Formula, Space group, Case, Functional, c-axis lattice thermal conductivity at room temperature from the Boltzmann transport equation with r2SCAN+U [W/m·K]
NaLiAg6Ni2Pd2O12, R3, temperature: 300, r²SCAN+U, 14.33
delafossite CuScO2, R-3m, "temperature: 300, grain: 20", r²SCAN+U, 32.39
NaCuO2, Cmcm, temperature: 300, r²SCAN+U, 16.36
PtTiO4, Cmmm, temperature: 300, r²SCAN+U, 48.46
Pt2TiO6, P4_2/mnm, temperature: 300, r²SCAN+U, 36.20
SrPb3Cu8O8, P-1, temperature: 300, r²SCAN+U, 1.48
Tl2Mo4O13, R3, temperature: 300, r²SCAN+U, 0.34
LiCuO2, C2/m, temperature: 300, r²SCAN+U, 6.34
YNi4In3O14, R-3m, temperature: 300, r²SCAN+U, 5.12
Cu3TiTa3O11, R-3c, temperature: 300, r²SCAN+U, 1.69
K5Cu3O4, P2_1, temperature: 300, r²SCAN+U, 0.81
MgNi(BO3)2, R-3, temperature: 300, r²SCAN+U, 15.20
Tl5V3O12, C2/c, temperature: 300, r²SCAN+U, 0.74
Tl4TiSnO6, Pmn2_1, temperature: 300, r²SCAN+U, 0.72
Ca3WO6, R3, temperature: 300, r²SCAN+U, 4.01